First-principles data

aqueous [Ce(NH2O)(H2O)6]²⁺, distorted dodecahedral, doublet, ligand bound by 1 O on N and 1 amine N; ligand, in any protonation state: hydroxylamine by B3LYP-D4/C-PCM with no outer waters => O-H bond length of the most positive H 0.970 Å, zero-point energy 445.5 kJ/mol, coordination number of Ce 8
[Co(C₃H₄N₂)(H₂O)₅]3+ cation in aqueous media, octahedral, singlet, ligand bound by 1 ring N, protonated at ring N; ligand, in any protonation state: pyrazole by B3LYP-D4/C-PCM with no outer waters => O-H bond length of the most positive H 0.976 Å, zero-point energy 540.9 kJ/mol, coordination number of Co 6
[Cd(NO₃)(OH)(H₂O)₄](aq), distorted octahedral, singlet, ligand bound by 1 O; ligand, in any protonation state: nitrate by B3LYP-D4/C-PCM with no outer waters => O-H bond length of the most positive H 0.971 Å, zero-point energy 326.7 kJ/mol, coordination number of Cd 6
[Cr(OH)₂(H₂O)₃](aq), square pyramidal, quintet by B3LYP-D4/C-PCM with no outer waters => O-H bond length of the most positive H 0.971 Å, zero-point energy 251.2 kJ/mol, coordination number of Cr 5
aqueous [Ir(OH)₆]³⁻ ion, octahedral, singlet by B3LYP-D4/C-PCM with no outer waters => O-H bond length of the most positive H 0.969 Å, zero-point energy 197.0 kJ/mol, harmonic wavenumber of the symmetric stretch of the bonds to Ir 472 cm-1, coordination number of Ir 6
aqueous [Fe(CN)4(H2O)2]²⁻, octahedral, singlet, ligand bound by 4 C; ligand, in any protonation state: cyanide by B3LYP-D4/C-PCM with no outer waters (remark: a species may have a lower form) => O-H bond length of the most positive H 0.970 Å, zero-point energy 217.1 kJ/mol, coordination number of Fe 6
[Te(OH)₆](aq), octahedral, singlet by B3LYP-D4/C-PCM with no outer waters => O-H bond length of the most positive H 0.975 Å, zero-point energy 211.6 kJ/mol, harmonic wavenumber of the symmetric stretch of the bonds to Te 566 cm-1, coordination number of Te 6
[Ga(C₆H₄NO₂)(H₂O)₄]²⁺(aq), octahedral, singlet, ligand bound by 1 carboxyl O and 1 ring N; ligand, in any protonation state: picolinate by B3LYP-D4/C-PCM with no outer waters => O-H bond length of the most positive H 0.973 Å, zero-point energy 513.9 kJ/mol, coordination number of Ga 6